ordered Sc₀.₁₂₅Al₀.₈₇₅N (Cm), Au_Sc defect, ordered compound, μi set to the pure elements / r²SCAN with HSE06 band edges (remark: not checked against measurements) / formation energy (EF = Eg/2): 8.26 eV / most stable charge state with the Fermi level at midgap: -1 e